Computed values

Ca2Pd3PtSb4 [P-4m2] was studied in r2SCAN, where its reflectivity at 450 nm equals 35 %, its reflectivity at 550 nm equals 43 %, its reflectivity at 633 nm equals 60 % and its reflectivity at 650 nm equals 63 %.

Within r2SCAN, Sr2RuGa3 [P63/mmc] is found to have a L* (CIELAB colour) of 78, an a* (CIELAB colour) of 1, a yellowness (b*) of 4 and a chroma (C*_ab) of 4.

α-UOF4 was studied in r²SCAN shifted to the HSE06 gap with spin–orbit coupling, where its index of refraction at 589 nm for light polarized perpendicular to the c-axis equals 1.66 and its RI at 589 nm (along c) equals 1.71.

Within r²SCAN+rVV10, defect chalcopyrite CdAl2Te4 [I-4] is found to have an ab-plane hole mass of 0.85 mₑ and a c-axis hole mass m_h,c of 0.75 mₑ.

Ba2 O6 Po1 Ti1 [Fm-3m] was studied in r²SCAN shifted to the HSE06 gap, where its long-wavelength index of refraction equals 2.32, its high-frequency dielectric constant equals 5.38, its n at 589 nm equals 2.42, its Abbe number (ν_d) equals 17, its photon energy hν at the 1 per micron onset of direct absorption equals 3.51 eV and its theoretical absorption onset relative to the band gap equals 0.14 eV.

Within HSE06, Cr1 O4 Ti1 [P21/c] is found to have a theoretical smallest valence-to-conduction band separation at the same k-point of 1.09 eV.

Within r2SCAN, Eu4 O19 Re6 [I23] is found to have a ΔE_f of -2.29 eV/atom.

Within r²SCAN shifted to the HSE06 gap with spin–orbit coupling, lead fluorapatite (Pb5(PO4)3F) is found to have a long-wavelength index of refraction of 1.98, a high-frequency dielectric constant of 3.93, a n at 589 nm of 2.03, a double refraction at long wavelengths of 0.005, an optical birefringence at 589 nm of 0.005 and an Abbe number (ν_d) of 28.